Sc5IrPt4 in #123 was studied in r2SCAN meta-GGA, where its Sc 3d electron count per atom (filled states) equals 1.8, its centroid of the occupied Sc 3d PDOS (EF = 0) equals -3.13 eV, its Ir 5d electron count per atom (filled states) equals 8.1, its centroid of the occupied Ir 5d PDOS (EF = 0) equals -3.12 eV, its Pt 5d electron count per atom (filled states) equals 9.0 and its centroid of the occupied Pt 5d PDOS (EF = 0) equals -3.85 eV.
Ba2RhTiO6 in #225 was studied in r2SCAN meta-GGA, where its Ba 5p electron count per atom (filled states) equals 5.9, its centroid of the occupied Ba 5p PDOS (EF = 0) equals -10.85 eV, its Rh 4d electron count per atom (filled states) equals 7.0, its centroid of the occupied Rh 4d PDOS (EF = 0) equals -3.47 eV, its Ti 3d electron count per atom (filled states) equals 2.1 and its centroid of the occupied Ti 3d PDOS (EF = 0) equals -3.82 eV.
LiCaI3 in P21/m was studied in r2SCAN+rVV10, where its I 5p electron count per atom (filled states) equals 5.7 and its occupied I 5p band center relative to the valence band maximum equals -1.28 eV.
Within r2SCAN+rVV10, Rb2K2ZnP2 in #166 is found to have a P 3p electron count per atom (filled states) of 4.7 and an occupied P 3p band center relative to the valence band maximum of -0.90 eV.
Within r2SCAN+U, FeSiP3O11 in R-3c is found to have an O 2p electron count per atom (filled states) of 5.1 and an occupied O 2p band center relative to the valence band maximum of -3.04 eV.
Within r2SCAN meta-GGA, KBe4SbO7 in #186 is found to have an O 2p electron count per atom (filled states) of 5.1 and an occupied O 2p band center relative to the valence band maximum of -2.54 eV.
Within r2SCAN meta-GGA, SrCa2Ir in Cmcm is found to have an Ir 5d electron count per atom (filled states) of 8.9 and a centroid of the occupied Ir 5d PDOS (EF = 0) of -1.80 eV.
Within r2SCAN meta-GGA, BaPd5Ge3 in #63 is found to have a Ge 4p electron count per atom (filled states) of 2.9 and a centroid of the occupied Ge 4p PDOS (EF = 0) of -3.40 eV.
Within r2SCAN meta-GGA, Sn3SbF9 in #57 is found to have a Sb 5p electron count per atom (filled states) of 1.2, an occupied Sb 5p band center relative to the valence band maximum of -4.38 eV, a F 2p electron count per atom (filled states) of 5.6 and an occupied F 2p band center relative to the valence band maximum of -4.05 eV.
Within r2SCAN meta-GGA, Pt5Cu in #65 is found to have a Pt 5d electron count per atom (filled states) of 9.0, a centroid of the occupied Pt 5d PDOS (EF = 0) of -3.39 eV, a Cu 3d electron count per atom (filled states) of 9.7 and a centroid of the occupied Cu 3d PDOS (EF = 0) of -2.18 eV.
C5H6O2S3Se in #14 was studied in r2SCAN+rVV10, where its Se 4p electron count per atom (filled states) equals 4.2, its occupied Se 4p band center relative to the valence band maximum equals -1.39 eV, its S 3p electron count per atom (filled states) equals 3.0 and its occupied S 3p band center relative to the valence band maximum equals -4.36 eV.
Within r2SCAN meta-GGA, arsenopyrite-type RuSbS is found to have a Ru 4d electron count per atom (filled states) of 7.3, an occupied Ru 4d band center relative to the valence band maximum of -2.29 eV, a Sb 5s electron count per atom (filled states) of 1.6, an occupied Sb 5s band center relative to the valence band maximum of -9.09 eV, a Sb 5p electron count per atom (filled states) of 3.0 and an occupied Sb 5p band center relative to the valence band maximum of -3.09 eV.
Within r2SCAN meta-GGA, Sc5Ir2In4 in #55 is found to have a Sc 3d electron count per atom (filled states) of 1.8, a centroid of the occupied Sc 3d PDOS (EF = 0) of -1.99 eV, an Ir 5d electron count per atom (filled states) of 8.1, a centroid of the occupied Ir 5d PDOS (EF = 0) of -2.73 eV, an In 5s electron count per atom (filled states) of 1.2 and a centroid of the occupied In 5s PDOS (EF = 0) of -5.97 eV.
ScHfZrIn in P4/nmm was studied in r2SCAN meta-GGA, where its In 5s electron count per atom (filled states) equals 1.1, its centroid of the occupied In 5s PDOS (EF = 0) equals -6.16 eV, its In 5p electron count per atom (filled states) equals 2.6 and its centroid of the occupied In 5p PDOS (EF = 0) equals -2.32 eV.
Sc6AlSb2 in #189 was studied in r2SCAN meta-GGA, where its Sb 5p electron count per atom (filled states) equals 4.1 and its centroid of the occupied Sb 5p PDOS (EF = 0) equals -3.40 eV.
BaGdCuTe3 in #63 was studied in r2SCAN+rVV10, where its Ba 5p electron count per atom (filled states) equals 6.0, its occupied Ba 5p band center relative to the valence band maximum equals -13.63 eV, its Gd 5d electron count per atom (filled states) equals 2.0, its Gd 4f electron count per atom (filled states) equals 7.1, its occupied Gd 4f band center relative to the valence band maximum equals -5.46 eV and its Cu 3d electron count per atom (filled states) equals 9.8.
TiPd6Cu2 in C2/m was studied in r2SCAN meta-GGA, where its Ti 3d electron count per atom (filled states) equals 2.7, its centroid of the occupied Ti 3d PDOS (EF = 0) equals -2.87 eV, its Pd 4d electron count per atom (filled states) equals 9.3, its centroid of the occupied Pd 4d PDOS (EF = 0) equals -3.03 eV, its Cu 3d electron count per atom (filled states) equals 9.7 and its centroid of the occupied Cu 3d PDOS (EF = 0) equals -2.48 eV.
Zr4Ni2H9 in #2 was studied in r2SCAN meta-GGA, where its Zr 4d electron count per atom (filled states) equals 3.1, its centroid of the occupied Zr 4d PDOS (EF = 0) equals -3.26 eV, its Ni 3d electron count per atom (filled states) equals 8.8, its centroid of the occupied Ni 3d PDOS (EF = 0) equals -2.05 eV, its H 1s electron count per atom (filled states) equals 1.1 and its centroid of the occupied H 1s PDOS (EF = 0) equals -6.46 eV.
SrPtBi in P-6m2 was studied in r2SCAN+rVV10, where its Pt 5d electron count per atom (filled states) equals 9.3, its centroid of the occupied Pt 5d PDOS (EF = 0) equals -2.67 eV, its Bi 6s electron count per atom (filled states) equals 1.8, its centroid of the occupied Bi 6s PDOS (EF = 0) equals -11.23 eV, its Bi 6p electron count per atom (filled states) equals 3.9 and its centroid of the occupied Bi 6p PDOS (EF = 0) equals -2.75 eV.
GdPuMn2As2O2 in #99 was studied in r2SCAN meta-GGA, where its Gd 5d electron count per atom (filled states) equals 1.4, its centroid of the occupied Gd 5d PDOS (EF = 0) equals -4.71 eV, its Gd 4f electron count per atom (filled states) equals 7.1, its centroid of the occupied Gd 4f PDOS (EF = 0) equals -5.14 eV, its Pu 6d electron count per atom (filled states) equals 1.5 and its centroid of the occupied Pu 6d PDOS (EF = 0) equals -4.85 eV.
CsCoF4 in I4/mcm was studied in r2SCAN+U, where its Cs 5p electron count per atom (filled states) equals 6.0, its occupied Cs 5p band center relative to the valence band maximum equals -4.78 eV, its Co 3d electron count per atom (filled states) equals 6.6, its occupied Co 3d band center relative to the valence band maximum equals -4.26 eV, its F 2p electron count per atom (filled states) equals 5.7 and its occupied F 2p band center relative to the valence band maximum equals -2.05 eV.
Within r2SCAN+U, Sr3Fe2O8 in #166 is found to have a Fe 3d electron count per atom (filled states) of 5.7, an occupied Fe 3d band center relative to the valence band maximum of -5.39 eV, an O 2p electron count per atom (filled states) of 5.0 and an occupied O 2p band center relative to the valence band maximum of -2.95 eV.
NaTl2SbO6 in R3 was studied in r2SCAN meta-GGA, where its Sb 5p electron count per atom (filled states) equals 1.1, its occupied Sb 5p band center relative to the valence band maximum equals -3.83 eV, its O 2p electron count per atom (filled states) equals 5.0 and its occupied O 2p band center relative to the valence band maximum equals -1.87 eV.
Sc6NiGe2 in P-62m was studied in r2SCAN meta-GGA, where its Sc 3d electron count per atom (filled states) equals 1.8, its centroid of the occupied Sc 3d PDOS (EF = 0) equals -1.41 eV, its Ni 3d electron count per atom (filled states) equals 8.8, its centroid of the occupied Ni 3d PDOS (EF = 0) equals -2.15 eV, its Ge 4s electron count per atom (filled states) equals 1.5 and its centroid of the occupied Ge 4s PDOS (EF = 0) equals -8.49 eV.